Calculated properties

rev-vdW-DF2 gives the surface reaction C5H5* + O* → cyclo[CCHCHCHCH]* + OH* over Ru(10-11) a C-H distance in the transition state (breaking bond) of 1.45 Å, a H-O distance in the transition state (forming bond) of 1.19 Å, a magnitude of the transition state's imaginary frequency (rigid slab) of 1297 cm-1, a net Bader charge on the adsorbate in the transition state of -1.14 e and a zero-point correction to the forward barrier of -0.10 eV.
rev-vdW-DF2 predicts that the reaction MoO2(acac)2* + O* → MoO2(CH3C(O)CHC(CH2)O)(acac)* + OH* on Mo(111) (acac: acetylacetonate) has a C-H distance in the transition state (breaking bond) of 1.42 Å, a H-O distance in the transition state (forming bond) of 1.27 Å, a magnitude of the transition state's imaginary frequency (rigid slab) of 1474 cm-1, a net Bader charge on the adsorbate in the transition state of -4.08 e and a zero-point correction to the forward barrier of -0.13 eV.
rev-vdW-DF2 gives the loss of one H atom from adsorbed CH4 to the Ir(111) surface, leaving CH3* and H*, at a CH precoverage of 7.8 per nm² (slab area 1.03 × 10⁻¹⁴ cm² per cell) a C-H distance in the transition state (breaking bond) of 1.52 Å, a magnitude of the transition state's imaginary frequency (rigid slab) of 882 cm-1, a net Bader charge on the adsorbate in the transition state of 0.01 e and a zero-point correction to the forward barrier of -0.10 eV.
rev-vdW-DF2 gives the loss of one H atom from adsorbed CH2CCHCH to the Rh(111) surface, leaving CHCHCCH* and H* a C-H distance in the transition state (breaking bond) of 1.55 Å, a magnitude of the transition state's imaginary frequency (rigid slab) of 820 cm-1, a net Bader charge on the adsorbate in the transition state of -0.43 e and a zero-point correction to the forward barrier of -0.13 eV.